First-principles data

Compound  Case  Theory  Remark  Result
P at the coincidence interface of Rh(111) with TiN(001)  one solute atom per 1.00 nm², matched at 16:11 surface cells, rotated by 4.3°, TiN strained by 2.4% and -0.8%  RPBE  not checked against measurements; an idealized interface, with no sites tried inside the TiN  segregation energy from a substitutional site in bulk Rh (negative if bound) (most stable site) -1.01 eV
Zn segregated at the Σ7 (321)[-111] symmetric tilt grain boundary in fcc Rh  substituting on the most compressed Rh site, one solute atom per 0.81 nm²  r²SCAN  this method missed its lab check  segregation energy from a substitutional site in bulk Rh (negative if bound) 0.01 eV
W at the coincidence-site interface formed by joining Rh(111) to Ti(0001)  one solute atom per 1.00 nm², matched at 16:13 surface cells, rotated by 13.9°, Ti strained by 1.6% and 1.6%  PBEsol  not checked against measurements; an idealized interface, with no sites tried inside the Ti  segregation energy from a substitutional site in bulk Rh (negative if bound) (most stable site) 0.22 eV
Mo at the coincidence interface of Rh(111) with bcc Ta(110)  substituting on the most open Rh site, one solute atom per 0.75 nm², matched at 6:5 surface cells, rotated by 19.5°, Ta strained by -0.4% and -2.4%  r²SCAN  not checked against measurements; an idealized interface, with no sites tried inside the Ta  segregation energy from a substitutional site in bulk Rh (negative if bound) 0.94 eV